{"compound": "CuFeS2 (copper iron sulfide)", "space_group": "I-4", "system": "+4.5% uniaxial strain along [001]", "lab value": "unstrained CuFeS2 (chalcopyrite, I-42d): ordered moment 3.8 μB (for Fe)", "method": "PBEsol", "density of states N(E) averaged over approximately EF ± 0.2 eV [states/eV per atom]": 0.349, "maximum site-projected spin moment [Bohr magnetons]": 2.782, "E(ε) − E(0) [meV/atom]": 4.441, "uniaxial normal stress (compression negative) [GPa]": 1.958}
{"compound": "TaHf2C2N", "space_group": "Imm2", "method": "r2SCAN+SOC", "density of states N(E) averaged over approximately EF ± 0.2 eV [states/eV per atom]": 0.256}
{"compound": "Mn2GeCl6", "space_group": "C2/m", "system": "spins up-up-down-down", "method": "optB86b-vdW+U", "net magnetization [Bohr magnetons per atom]": 0.00}
{"compound": "GaSc3N4 (gallium scandium nitride)", "space_group": "C2/m", "method": "HSE06", "calculated band gap Eg [eV]": 1.64}
{"compound": "1T-TiSeS", "method": "r2SCAN+rVV10", "bulk modulus [GPa]": 39}
{"compound": "Sn2HfS4Se2", "space_group": "Cm", "method": "PET-MAD-S 1.6+D3(BJ) (machine-learned potential)", "formation energy per atom [eV atom⁻¹]": -0.94}
{"compound": "Y-Au-Ag compound Y3Au2Ag3", "space_group": "P-62m", "method": "HSE06", "remark": "doubtful: it includes the strain energy of another functional's geometry", "formation energy per atom [eV atom⁻¹]": -0.57}
{"compound": "Al-V-Mo compound Al2V3Mo2", "space_group": "R-3m", "method": "MACE-MPA-0 (machine-learned potential)", "bulk modulus [GPa]": 183}